Crystal	Space group	Theory	Remark	Incompressibility [GPa]
ZrSc4N4	I4/m	PET-MAD-S 1.6 (machine-learned potential)	-	170
Ni5Mg	Cmmm	PBEsol	-	173
Sc4AsTe3Se	Cm	PET-OMAD-S (machine-learned potential)	-	57
Tl3Rb3Cl2Br4	Cm	PET-OMat-S (machine-learned potential)	-	14
TiTa3C3Si	Cm	PBEsol	-	168
CdLi2SiTe4	I-42m	r²SCAN	-	29
Ru2SrGeP	I4mm	PET-MAD-S 1.6 (machine-learned potential)	-	70
AuRhIrLa2	Pm	PBEsol	-	94
Hg3BeTe3S	R3m	PBEsol	-	47
NiCoFe3	P4mm	EAM (force field)	-	134
ZrHf5S3	R3	r²SCAN	-	137
Al5Pt2Co2Ru	Amm2	PET-OMat-S (machine-learned potential)	-	182
Hf4C2AsS	P-6m2	SevenNet-l3i5 (machine-learned potential)	-	167
ordered Nb3Te0.5S0.5	Pm-3	r²SCAN	-	171
NaRb2P	P63/mmc	PET-OMAD-S (machine-learned potential)	-	15
CoKRb2H6	Fm-3m	PET-OMat-S+D3(BJ) (machine-learned potential)	-	28
ordered Hg0.25Zn0.75Se	Pmn21	PET-OMat-S (machine-learned potential)	-	51
PdWNb6	I4/mmm	PBEsol	-	206
AlSc2P3	C222	PET-OMAD-S (machine-learned potential)	-	73
ordered Mg0.5Cd0.5S	Cm	SevenNet-0 (machine-learned potential)	-	53
Sn2Cd2P3As	C2	r²SCAN	-	63
MoTi3C4	C2/m	PET-OMat-S (machine-learned potential)	-	273
GaInLiNaS4	I-4	PBEsol	-	40
Na2FrAsS4	I-42m	PET-MAD-S 1.6 (machine-learned potential)	-	24
Cs4ClF3	Pm-3m	PBEsol	-	20
Ga3V2Si	Fdd2	MACE-MPA-0 (machine-learned potential)	-	74
CuCr2N	Pmmn	PBEsol	-	228
CuAu2Sc3	P4/mmm	PBEsol	-	110
ZnSr2O3	Immm	PBEsol	-	101
Al2PbSrO6	Fm-3m	r²SCAN	-	164
In2Ti6O	P-3m1	MACE-MPA-0 (machine-learned potential)	doubtful: the cell is unstable against strain in DFT	124
Ti2TaNb3	P-1	PET-OMat-S (machine-learned potential)	-	143